DFT results

Mg₃TiO₄ (space group Pm3̄m, cubic) | DFT-r2SCAN | magnetic moment: 0.0 μ_B/atom
Mg₂GeSiN₄ (space group I4̄, tetragonal) | DFT-r2SCAN | magnetic moment: 0.0 μ_B/atom
beta-niobium subnitride, neutral N-site vacancy | r2SCAN with the RPA's correction | formation energy of a neutral N vacancy including the random phase approximation correction: 3.47 eV
LaNiAl₆(101) surface (space group P4/mmm, tetragonal), NSP calculation | DFT-r2SCAN | surface energy: 1.3 J/m^2
FeCo₆ (space group R3̄, rhombohedral) | DFT-r2SCAN | largest atom-resolved magnetic moment: 2.88 Bohr magnetons | spontaneous magnetization: 2.07 T | magnitude of the spin polarisation P at the Fermi energy: 65 % | energy of the lowest non-ferromagnetic order relative to the ferromagnetic state: 196 meV per magnetic atom
ZrCu₄Ag(331) surface (space group F4̄3m, cubic) | DFT-r2SCAN | surface energy: 1.9 J/m^2
Ag₂SiSe₃ (space group P2₁/c, monoclinic) | a fit to the RPA's screening (on r2SCAN's bands) | screening parameter μ: 1.22 Å⁻¹
MgNb₂O₄(010) surface (space group Pbcm, orthorhombic) | the study of adsorption in HSE06+D4 (starting from r2SCAN's structures) (remark: at this coverage) | hydrogen adsorption energy E_ads at the HSE06-D4 level: -0.34 eV
Sr2La8SnSi5O26 (space group P1) | DFT-HSE06 | computed bandgap: 5.2 eV
Ti₆ZnSb (space group P6̄m2, hexagonal) | DFT-r2SCAN | volume: 17 Å³ per atom
BaAg₂PbS₃ (space group P2₁/c, monoclinic) | G₀W₀@r2SCAN (with r2SCAN's spin-orbit coupling added) | computed minimum direct band gap (G0W0+SOC): 2.44 eV | computed G0W0+SOC direct–fundamental gap difference: 0.21 eV
Cs₄Sc₃GaP₈S₂₈ (space group C2, monoclinic) | HSEsol | formation energy: -0.9 eV atom⁻¹
Tb3Au3Ga8 (space group Immm) | RPBE (remark: +0.69 eV on another face) | RPBE adsorption energy difference ΔE_H − ΔE_CO: 0.39 eV
Mg8Hg7CdSi16As32 (space group I-4) | r2SCANh | formation energy: -0.3 eV atom⁻¹
AgMg₂GaTe₄ (space group I4̄2m, tetragonal), substitutional Tl impurity at the Ga site | r2SCAN+rVV10, against HSE06's band edges | acceptor level above the VBM: 1.95 eV | deepest defect level measured from the nearest band edge: 0.23 eV
cubic Zn₂Ti₃O₈, substitutional Sb impurity at the Ti site | the study of a defect (r2SCAN, against HSE06's band edges, with one trapped carrier's self-interaction removed) | E_form (mid-gap Fermi level, growth conditions favoring the defect): -0.77 eV | mid-gap defect formation energy minimised over sites and allowed chemical potentials: -0.77 eV